Calculated properties

Au₃PdSn₄ (#10), ε_[100] = -1%, uniaxial by PET-OMat-S (machine-learned potential) → average volume per atom 23.0 Å³ per atom
Co₂ZrSi₂ (#139) by PBE → average volume per atom 13.5 Å³ per atom